Simulation summary

Hg4SSe3 [P-4m2] was studied in Stillinger-Weber (force field), where its min. optical phonon freq. at Γ (imag. as negative) equals 43.92 1/cm.

Within r2SCAN, TiPtAg [P4/nmm, #129] is found to have a min. optical phonon freq. at Γ (imag. as negative) of 73.44 1/cm.

Within LDA, BN [P-6m2] (+1.5% uniaxial strain along [0001], other dimensions held) is found to have a min. optical phonon freq. at Γ (imag. as negative) of 50.28 1/cm.

Mg2CdHgTe4 [P3m1, #156] (+1% equibiaxial strain in (0001)) was studied in r2SCAN, where its min. optical phonon freq. at Γ (imag. as negative) equals 21.50 1/cm.

Within HSE06, Pt2SiGe3 [P3m1, #156] is found to have a min. optical phonon freq. at Γ (imag. as negative) of 13.18 1/cm.

Cs2HgClBr3 [Immm, #71] was studied in r2SCAN, where its min. optical phonon freq. at Γ (imag. as negative) equals 31.74 1/cm, its average high-frequency dielectric constant equals 3.364 and its orientationally averaged refractive index in the long-wavelength limit equals 1.834.

Within rVV10, CuAlCOCl4 [P-1] (-1% uniaxial strain along [100]) is found to have a min. optical phonon freq. at Γ (imag. as negative) of 32.66 1/cm.

Within PBEsol, BiAlPAs [Cc, #9] is found to have a min. optical phonon freq. at Γ (imag. as negative) of 44.97 1/cm.